DFT results

monoclinic Si2C (disilicon carbide) [P2/m], point defect v_C^× (next to 1 C), 24-atom cell, Si-rich by r²SCAN => formation energy E_f 3.2 eV
rhombohedral Mo2RuNiSi2 [R3m], point defect v_Ru^×, 24-atom cell by HSE12s => density of states N(E) averaged over approximately EF ± 0.4 eV 0.381 states/eV per atom, spin polarisation near the Fermi level 67.71 %, net spin magnetisation per cell 3.991 Bohr magnetons, largest single-site spin moment (m_max) 0.804 Bohr magnetons
tetragonal BaMgCuAs2 [I-4m2], (100) slab, 4.2 Å film by r²SCAN => density of states N(E) averaged over approximately EF ± 0.2 eV 0.637 states/eV per atom
WMo2Cr [P4mm], (110) surface, 4.3 Å film by HSE => WF 4.6 eV
tetragonal FePt2 [I4/mmm], (101) slab, 13.2 Å film by HSEsol => WF 4.8 eV
orthorhombic LaCoO3 (lanthanum cobaltate) [Pnma], (001) slab, 5.4 Å film by HISS (remark: doubtful: this k-mesh is coarse for a metal) => conduction band minimum below the vacuum level 3.6 eV
monoclinic BaPdO3 [C2/m], (110) slab, 9.7 Å film by r²SCAN+SOC => ionization energy 4.0 eV
tetragonal Nb3Hg2 [I4/mmm] by BEEF-vdW => V/N 20 Å3/atom